compound & space group & system & experiment & theory & remark & result \\
\hline
Na₄Zr₂Ge₄SO₁₃ & P1 & - & - & rev-vdW-DF2 & - & computed largest spacing between adjacent energy levels near the Fermi level 3.412 eV; computed HOMO-LUMO energy gap ΔE_HL 3.412 eV \\
AgAlS2 & R-3m & Cu substituting for Ag, 25% Cu & - & DFT-HSE06 & - & lattice parameter along the a axis 3.542 Å; c-axis lattice parameter 21.53 Å; ⟨d⟩ from the doped site to its 2 NNs 2.216 Å; per-atom volume change ΔV/V_0 -1.366 % \\
magnesium zinc oxide (Mg₂ZnO₃) & I4/mmm & - & - & DFT-r2SCAN & - & lattice parameter along the a axis 2.990 Å; c-axis lattice parameter 12.66 Å \\
purple plague (AuAl2) & Fm-3m & - & - & DFT (LDA) & - & density of states N(E) averaged over approximately E_F ± 0.2 eV 0.305 states/eV per atom; Fermi-surface average of v_F 10.91 10⁵ m/s \\
1T-PdSe₂ & - & - & PdSe2 (orthorhombic, Pbca): band gap = 0.4 eV (polycrystal, thermal gap, p-type) & BEEF-vdW & - & computed VBM–CBM gap 0.0 eV \\
ZrNiCu4 & F-43m & V substituting for Zr, 12.5% V & - & r2SCAN+rVV10 & - & density of states N(E) averaged over approximately E_F ± 0.4 eV 0.483 states/eV per atom \\
Zr₄S₇Se & Cm & - & - & PET-OMat-S+D3(BJ) (machine-learned potential) & without LO-TO splitting & highest Γ-point phonon frequency 329 cm^-1 \\
hafnium niobium tungsten nitride (HfNb₂WN₄) & P6̄m2 & - & - & HSEsol & - & computed VBM–CBM gap 0.0 eV \\